Q: What does SevenNet-0 (machine-learned potential) give for OsMn2Al3 (P4/mmm)?
A: The compression modulus is 96 GPa.

Q: What does PBEsol give for rock-salt gallium arsenide (Fm-3m) (using the GaP cell parameters)?
A: The compression modulus is 141 GPa.
In the lab, unstrained GaAs (zincblende, F-43m) shows a bulk modulus of 77 GPa.